DFT results

formula & symmetry & case & functional & result \\
\hline
hexagonal ZrRe2 & #194 & - & PBE & E_form -0.37 eV per atom \\
rhombohedral TiSiC2 (11-20) & #160 & 7.9 Å film & HSE06 & electron affinity 3.21 eV \\